Computed values

rhombohedral TiNbCN (space group R3m, No. 160); PBE; cell parameter a: 3.087 angstrom; cell parameter along the c axis: 15.26 angstrom; crystallographic density Dx: 6.598 g/cm³; average distance from each atom to its closest neighbor: 2.165 angstrom; closest atom–atom distance: 2.134 angstrom
monoclinic NbSiC2 (space group Cm, No. 8), with +1.2% equibiaxial strain parallel to (11-20) in the ordered crystal's frame; PBE; cell parameter a: 5.642 angstrom; lattice parameter b: 3.195 angstrom; cell parameter along the c axis: 11.15 angstrom